DFT results

amorphous SiO2 with 4.1 OH per nm², C atom (in C6H16HfN2; bonded to 3 H and N; one of 2 alike) of the adsorbed product of the step O-H* + O-Hf(NEtMe)3* → (O)2Hf(NEtMe)2* + HNEtMe (earlier: Hf(NEtMe)4 binds at O-H and loses NEtMe as HNEtMe), coverage 0.69 per nm² / r²SCAN+rVV10 (remark: one small patch, and a learned potential made the glass; the surface is metastable, as it has a lower form; the product may have lower forms) / smallest bonded C–H distance 1.09 Å / max. C-H bond distance 1.10 Å / interatomic distance between bonded C and N atoms 1.46 Å / vertical offset Δz from the highest non-H atom of the pre-adsorption surface -0.3 Å